amorphous HfO2 with 6.7 OH per 100 Å² of surface, reaction C2H5* + H2O → C2H6O + H* at a full inhibitor layer of iodoethane (bound by EtI → C2H5* + I*; 1.7 per nm²), supercell area 1.19 nm², p_gas = 10 Pa
functional: transition-state theory on rev-vdW-DF2//r2SCAN+rVV10
remark: r2SCAN+rVV10 missed its lab check on layers' densities and losses; one patch of a glass that a learned potential made; other bonds change too
common logarithm of the net per-site reaction rate in s⁻¹ at 150 °C, competition from other reactions ignored: -13.0
common logarithm of the net per-site reaction rate in s⁻¹ at 250 °C, competition from other reactions ignored: -10.4
common logarithm of the net per-site reaction rate in s⁻¹ at 350 °C, competition from other reactions ignored: -8.6
common logarithm of the net per-site reaction rate in s⁻¹ at 450 °C, competition from other reactions ignored: -7.2

bare tungsten(110), reaction C8H17S* → C8H16 + SH* at a full inhibitor layer of 1-octanethiol (bound by OctSH → C8H17S* + ½ H2; 6.1 per nm²), A = 1.48 nm² per cell
functional: RPBE//r2SCAN+rVV10
remark: r2SCAN+rVV10 missed its lab check on layers' densities and losses; a higher saddle may lie on the way; the saddle may be that of another motion
activation energy barrier: 2.25 eV